Task: estimate the optB86b-vdW on r²SCAN geometries result for vacancy-mediated magnesium diffusion in dimolybdenum carbide (Mo2C) [Pbcn] (on the Mo site, paired with a V_Mo, axes a < c < b) (remark: not checked against measurements).
Answer: binding energy of the solute–vacancy pair (positive values mean binding) 0.24 eV

Q: What does r²SCAN+rVV10 give for the etch step (*Ge)(*Si)(*SiH)GeH + HF(g) → (*Si)(*SiH)GeHF + *GeH (HF breaking the Ge-Ge back bond) on Si0.5Ge0.5(100)-(2×1), with one H on each dimer atom (at the Ge that starts bonded to H at 1.54, Si at 2.40, Si at 2.46 and Ge at 2.44 Å, whose 2.44 Å bond breaks, 1.22 nm² cell) (remark: one random arrangement of the alloy)?
A: The ΔZPE‡ (relative to the adsorbed state) is -0.10 eV, the ZPE(TS) − ZPE(separated reactants) is -0.06 eV, the vibrational zero-point correction to ΔE_ads of the unreacted molecule is 0.04 eV and the ZPE correction to ΔE_rxn (product relative to separated reactants) is 0.01 eV.

Q: What does r²SCAN-D4//ωB97X-D3(BJ) give for the gas-phase abstraction ScCp2Cl + CH3 → ScCp2 + CH3Cl (remark: the same calculation in ωB97M-V missed its lab check on activation energies; the saddle lies below the separated products)?
A: The enthalpic barrier at 298 K from infinitely separated reactants along the doublet reaction path is 86.4 kJ/mol.

Task: estimate the rev-vdW-DF2//r²SCAN+rVV10 result for the reaction OH* + tBuOH → OtBu* + H2O (surface group's replacement) on wurtzite ZnO(0001) with a bridging hydroxyl coverage of 5.6 OH/nm² (1.08 nm² surface cell) (remark: not checked against measurements; no saddle was found; the barrier from the intact adsorbed state is unknown; the polar slab has an unscreened field; the product isn't quite the equation's).
Answer: ΔE‡_overall, largest rise from any state to a subsequent one, desorption step included 1.22 eV

Task: estimate the binary-encounter-Bethe (BEB) theory on G0W0 levels//ωB97X-D3(BJ) result for gaseous ZrMe(OMe) (name: methoxo(methyl)zirconium) (remark: not checked against measurements; a ground state's spin is unsure).
Answer: 8 eV total electron ionisation (EI) cross-section 0.750 Å², 10 eV total electron ionisation (EI) cross-section 1.71 Å², 12 eV total electron ionisation (EI) cross-section 2.86 Å², 15 eV total electron ionisation (EI) cross-section 4.73 Å², 20 eV total electron ionisation (EI) cross-section 7.83 Å² and 30 eV total electron ionisation (EI) cross-section 11.7 Å²

Task: estimate the r²SCAN result for Ca-Ti co-doped h-BN-like GaN (16.7% Ca, 16.7% Ti of cation sites), constrained to be planar (lattice-matched in plane to wurtzite (0001), biaxially strained by 0%, one SQS supercell (Ga32Ca8Ti8N48)) (remark: not checked against measurements).
Answer: a-axis lattice constant 3.307 angstrom and unit-cell edge c 4.955 angstrom

Task: estimate the r²SCAN+rVV10 result for the tetragonal (P42/nmc) phase of ZrO2 with cation-site La on 3.12% of cation sites and anion-site H on 1.56% of anion sites (zero pressure, one Zr31LaO63H SQS).
Answer: crystallographic density 6.081 g/cm3 and effective frequency of the polar lattice vibrations 191 cm-1

Q: What does r²SCAN-D4//ωB97X-D3(BJ) give for the gas-phase ligand exchange Ni(dmap)2 + Si2H6 → NiH(dmap) + CH3N(CH3)CH2CH(CH3)OSiH2SiH3 (dmap: 1-dimethylamino-2-propoxide) (remark: not checked against measurements)?
A: The H(TS) − H(separated reactants) at 298 K for triplet step 1 of 2 is 23.4 kJ/mol.

Task: estimate the LDA + Landauer transport result for Mn on the Ni site at the (111) twin boundary in MnP-type NiSi (0.88 at/nm² of solute) (remark: the same calculation in r2SCAN missed its lab check on pure metals' clean boundaries; what a magnetic solute adds depends strongly on the functional; may not be converged).
Answer: spin-up specific resistance 3.02 fΩ m² and spin-down areal resistance 3.19 fΩ m²

Q: What does B3LYP-D4/C-PCM with no outer waters give for [La(C2H4NO2)(OH)(H2O)7]⁺ in aqueous solution (tricapped trigonal prismatic, singlet, ligand bound by 1 carboxyl O; ligand, in any protonation state: glycinate)?
A: The highest normal-mode frequency (harmonic) is 3840 cm-1.

Q: What does harmonic transition-state theory on rev-vdW-DF2 give for the reaction Ta(NH2)F5* → Ta(NH2)F4* + F* on N-terminated ε-TaN(10-11) (remark: this method missed its lab check on barriers; a bond is so stretched that an adsorbate may be little more than its pieces)?
A: The log10 of the rate constant of the forward reaction in s⁻¹ at 200 °C is 12.1, the log10 of the rate constant of the forward reaction in s⁻¹ at 300 °C is 12.3 and the log10 of the rate constant of the forward reaction in s⁻¹ at 400 °C is 12.4.

Task: estimate the ωB97M-V//r²SCAN+rVV10 result for the reaction O-H* + W(NtBu)2(NMe2)2 → O-W(NtBu)2(NMe2)* + HNMe2 (first ligand exchange) on hydroxylated m-HfO2(-111) (2.3 terminal OH nm⁻², 2.3 bridging OH nm⁻²) (1.31 nm² surface cell) (remark: r2SCAN+rVV10 missed its lab check on barriers; a lower path may exist).
Answer: activation barrier from the adsorbed state 0.23 eV, apparent barrier referenced to separated reactants -1.96 eV and barrier for the back reaction of the adsorbed products 0.02 eV

Q: What does collision-limit rate theory on ωB97M-V//ωB97X-D3(BJ) give for the gas-phase reaction In(CH3O)2F + CH3OH → In(CH3O)3 + HF (remark: this method missed its lab check on rates; no saddle was found, and the real rate may be far lower)?
A: The log10 per-collision reaction probability (upper bound, 100 °C, high-pressure limit) is -6.3, the log10 per-collision reaction probability (upper bound, 200 °C, high-pressure limit) is -5.3, the log10 per-collision reaction probability (upper bound, 300 °C, high-pressure limit) is -4.6 and the log10 per-collision reaction probability (upper bound, 400 °C, high-pressure limit) is -4.1.

Q: What does r²SCAN give for a Zn atom (bonded to 5 O; 3.60 Å from the defect) at an O vacancy holding one H (charge +1; as H on metal; the missing O was bonded to 1 In and 2 Ga; nearest metals Ga at 1.6 Å, In at 2.5 Å, Ga at 2.8 Å, Ga at 2.8 Å and In at 3.2 Å) in amorphous mixed oxide of indium, gallium and zinc in the atomic proportions 2:3:1 (remark: such values missed their lab check; a learned potential made the glass; includes a lasting rearrangement of the glass)?
A: The C_Q(⁶⁷Zn) is -22.3 MHz and the quadrupole asymmetry parameter η is 0.66.

Q: What does r²SCAN+rVV10 give for the etch step *NiCl + *Cl → NiCl2(g) (the Ni is an adatom, and takes Cl from the terrace) on Ni(111) with its terrace covered by 1.2 Cl per nm² (0.83 nm² surface cell)?
A: The interatomic Ni-Cl distance in the activated complex (bond made by the reaction) is 2.69 angstrom, the r‡(Ni-Cl), shorter of two cleaved bonds is 2.51 angstrom, the Ni–Cl distance at the saddle point, longer of two bonds broken by the reaction is 2.51 angstrom and the lower bound for the TS imaginary mode (magnitude) is 91 cm-1.

Q: What does r²SCAN give for a Ga atom (neighbours O at 1.82, 1.87 and 1.89 Å; H at 1.59 Å; nearest metal Zn at 2.95 Å; 1.59 Å from the defect) at an O vacancy holding one H (charge +1; as H on metal; the missing O was bonded to 2 Ga and 1 Zn; nearest metals Ga at 1.9 Å, Zn at 2.0 Å, Ga at 2.5 Å, Ga at 2.5 Å and Zn at 3.5 Å) in amorphous Ga-Zn-O with Ga:Zn = 2:1 (remark: not checked against measurements; a learned potential made the glass; includes a lasting rearrangement of the glass; without the cell's charged background, about 0.2 eV higher per unit of positive charge; with the core hole its sign may differ)?
A: The initial-state ΔBE(Ga 1s) vs. the Ga mean in the defect-free film is 0.51 eV and the initial-state Ga 1s core-level binding energy shift relative to the same atom in the defect-free structure is 0.42 eV.